Computed values

Task: estimate the r2SCAN+rVV10 result for orthorhombic SZO in Pnma.
Answer: net magnetic moment 0.00 μB/atom